Computed values

slab of Si₀.₅Ge₀.₅(100)-(2×1) with each dimer atom capped by a single H and HCl subsequently added at an areal density of 1.6 nm⁻², recoil ejection of GeH2 from the surface, kick along the outward normal to the group GeH2 as a whole, which has 1 Ge-Ge and 1 Ge-Si bonds to the surface and whose Ge lies 1.82 Å below the highest atom, 1.22 nm² cell at 0 K, one trajectory after a recoil of 5.786 eV by r²SCAN molecular dynamics => outward normal displacement Δz of GeH₂ at 13.99 fs 0.53 Å, outward normal displacement Δz of GeH₂ at 29.39 fs 1.03 Å, outward normal displacement Δz of GeH₂ at 49.17 fs 1.54 Å, outward normal displacement Δz of GeH₂ at 76.61 fs 2.02 Å, outward normal displacement Δz of GeH₂ at 117.66 fs 2.52 Å, outward normal displacement Δz of GeH₂ at 166.52 fs 3.01 Å